Calculated properties

Calculations on LaRhGe2 (Cmcm, #63) with HSE06 (remark: doubtful: it includes the strain energy of another functional's geometry) yield a heat of formation of -1.0 eV per atom.